First-principles data

RPBE//rev-vdW-DF2 predicts that transfer of CH3 from adsorbed Ru(CH3) to the Ru(0001) surface, leaving a Ru adatom (remark: this method puts whole depositions too far uphill) has a reaction energy (each species adsorbed separately) of 0.27 eV. optB88-vdW//rev-vdW-DF2 gives the elementary step Mo(cyclo[CCHCHCHCH])(CO)2(NO)(ads) → Mo(CO)2(NO)(ads) + cyclo[CCHCHCHCH](ads) on the Mo(111) surface (remark: this method puts whole depositions too far uphill) a reaction energy (each species adsorbed separately) of -0.52 eV. ωB97M-V//r²SCAN+rVV10 predicts that the reaction [C6H4N3]* + Ru(tmm)(CO)3 → [C6H4N3]Ru(tmm)(CO)2* + CO (Ru(tmm)(CO)3 = tricarbonyl(trimethylenemethane)ruthenium) at a full inhibitor layer of benzotriazole (bound by benzotriazole + OH* → C6H4N3* + H2O; 2.1 per nm²), less one molecule per cell, on amorphous SiO2 with 4.1×10¹⁴ OH/cm² (in-plane cell area 1.45 nm²) (remark: not checked against measurements; one patch of a glass that a learned potential made; the reference layer relaxed to a lower form; the slab has a lower form) has a reaction energy (from the separated reactants to the adsorbed products) of 0.41 eV and a reaction energy (from the separated reactants to the separated products) of 0.61 eV. rev-vdW-DF2 predicts that the surface reaction CCH2CH2C(ads) + O(ads) → CCH2CHC(ads) + OH(ads) on Ir(211) (remark: not checked against measurements) has a reaction energy (each species adsorbed separately) of 0.23 eV.